Simulation summary

Crystal, Case, Theory, Remark, Result
Si(111) surface with all other sites capped by H, "band of the antisymmetric deformation of GeH3 bonded to Si (2 modes per cell) at the reacting site after the step GeH4(g) → GeH3* + H* (at two neighbouring top atoms (bare Si and bare Si)), in-plane cell area of 1.2 nm²", PBEsol, not checked against measurements; the product may have lower forms, per-cell infrared absorption intensity for light polarized normal to the surface 0.1 km/mol
"InGaZnO4 (amorphous, 6.9 surface OH per nm²)", "Cl atom (in Cl4Ta; bonded to Ta, and to In of the surface) of reacted TaCl5 (split into Cl4Ta (on In and O) and Cl (on Ga)), adsorbed at an areal density of 0.86/nm²", PBEsol ΔSCF on r2SCAN+rVV10 geometries, "its lab check passed, but had no case like this; one small patch, and a learned potential made the glass; the surface is metastable, as it has a lower form; other products may be lower", "Cl 2p3/2 core-level binding energy (CLBE, from the surface's pre-adsorption vacuum level, aligned to one measured peak) 203.36 eV"
reaction SiClCH3* → SiCH3* + Cl* on Si-terminated ZrSi2(021) (axes c < a < b), -, harmonic transition-state theory on rev-vdW-DF2, this method missed its lab check on barriers, "log10 k_fwd (s⁻¹) at 200 °C 9.5; log10 k_fwd (s⁻¹) at 300 °C 10.1; log10 k_fwd (s⁻¹) at 400 °C 10.5; lg(k_rev/s⁻¹) at 300 °C, site-normalised, unit coverages 3.4"
NH3-assisted hydrolysis of the B-O bond in B(OH)2-OSi(OH)3 (a borosilicate glass cluster model) in aqueous solution, "microsolvated by 3 extra waters, 1 mol/L etchant, associative route", PBE0-D3(BJ)/SMD//B3LYP-D4, this method missed its lab check, "complexation free energy at 25 °C (reactant complex minus separated reactants) 0.9 kJ/mol; Gibbs free energy difference ΔG at 25 °C of transition state 1 (B-O formation accompanied by H transfer) with respect to the sum of the isolated reactants 38.7 kJ/mol; free energy of the adduct intermediate relative to the isolated reactants at 25 °C -0.4 kJ/mol; relative free energy of TS2 at 25 °C (B-O cleavage, separated reactants taken as zero) 37.6 kJ/mol; free energy of the product complex with respect to the isolated reactants at 25 °C 5.6 kJ/mol"
gas-phase reaction AlCl3(NCMe) → AlCl3 + MeCN, NCMe: acetonitrile, ωB97M(2)//PBE0-D3(BJ), this method missed its lab check, BDE at 298 K 117.3 kJ/mol
Sc-substituted wurtzite AlN (16.7% of all cation sites) with neighboring c-plane cation layers filled one by one, fully relaxed Al40Sc8N48 supercell, PBEsol, -, cell length a 3.175 Å; c 5.056 Å
"hydrogen-occupied oxygen vacancy (one H) in a-In-Ga-Zn-O, metal atomic ratio In:Ga:Zn = 1:3:2", "charge: 0, H–Ga bond: 1.58 Å, H–Zn bond: 2.09 Å, nearest O to H: 2.66 Å", r2SCAN, a learned potential made the glass, Bader atomic charge of H -0.42 e
bare Ru(0001) slab, "C atom (in C12H10Mo; bonded to 2 C and Mo, and to 2 Ru of the surface; one of 2 alike) of reacted Mo(C6H6)2 (split into C12H10Mo (on Ru) and 2 × H (on Ru)), adsorbed at an areal density of 0.99/nm²", r2SCAN ΔSCF on r2SCAN+rVV10 geometries, "its lab check passed, but had no case like this; other products may be lower", "C 1s binding energy (referenced to the Fermi level, calibrated to one measured line) 284.06 eV"
"initially bare Si0.5Ge0.5(100), with buckled dimers (p(2×2)), after adsorbing 9.8 Br per nm²", "reaction HBr(g) → Br(surface) + 1/2 H2(g), surface area of 1.23 nm² per cell", RPBE//r2SCAN+rVV10, "r2SCAN+rVV10 missed its lab check on metals; a rebuilt layer, which a real surface needn't reach; one random arrangement of the alloy", "avg. reaction energy, zero to current coverage -0.72 eV"
"fluorinated wurtzite ZnO(0001), with 5.6 bridging F per nm², after replacing 5.5 O per nm² by 2 F each", 1.08 nm² cell, r2SCAN+rVV10, the polar slab has an unscreened field, "mean q_Bader of added F (bound to 4 Zn, at least one of them > 0.6 Å above the F) -0.79 e; mean bond length d_F–Zn of an added F atom bound to 4 Zn with at least one of them over 0.6 Å higher than itself 2.194 Å"
gaseous AgS, name: silver monosulfide, ωB97M-V//ωB97X-D3(BJ), -, S-centred 3p character of the orbital holding the additional electron in the structurally relaxed anion 94 %; rms radius of the added electron's orbital at the anion equilibrium geometry 1.6 Å
gaseous RuI(CO)3, name: tricarbonyliodoruthenium, ωB97X-D3(BJ), -, minimum stockholder (Hirshfeld) spin population summed over C and O of one carbonyl ligand 0.00; max. Hirshfeld spin population per carbonyl ligand 0.01